First-principles data

When Hf36 Ni1 (P3̄m1) (no spin) is calculated with r2SCAN, the calculated band gap is 0.00 eV. When Cd1 Ti1 (P4/nmm) is calculated with PBEsol, the magnetic moment is 0.00 μB/atom. We ran HSE06 on Bi6 O12 Te1 (R3̄) and found that its calculated least direct gap is 3.79 eV. We ran HSE06 on B8 F32 Ga7 Y1 (I4̄2m) and found that its calculated least direct gap is 1.56 eV and its calculated band gap with spin-orbit coupling is 1.54 eV. We ran r2SCAN on the (010) Cu2 Sn1 Te3 surface (Imm2) and found that its work function is 4.55 eV. We ran HSE06 on Fe4 Mn1 O8 Zn1 (F4̄3m) and found that its volume is 10.9 Å³/atom. When NiGeSi (F-43m) is calculated with r2SCAN, the magnetic moment is 0.00 μB/atom. We ran r2SCAN on the (041) Fe5 Ga3 Ge2 surface (Cmcm) and found that its surface energy is 1.50 J/m2. We ran r2SCAN+rVV10 on RbScCl3 (P63/mmc) and found that its elongation of the equilibrium shape is 2.59, its flatness of the equilibrium shape is 1, its share of the equilibrium shape on its main form of face is 71 %, its mean surface energy of the equilibrium shape is 0.25 J/m², its formation energy of a 5 nm particle is -2.258 eV per atom and its sphericity of the equilibrium shape is 0.84. When ZnZrCl6 (P-31c) is calculated with r2SCAN+rVV10, the bulk modulus is 17 GPa. We ran r2SCAN on SrCa3O4 (Pm-3m) and found that its density is 3.83 g/cm³, its energy above competing phases is 45 meV/atom and its cohesive energy is 5.54 eV/atom. We ran r2SCAN+rVV10 on the (145̄0) O6 Sc3 Ti1 surface (R3̄) (remark: may be polar) and found that its surface energy is 1.70 J/m2.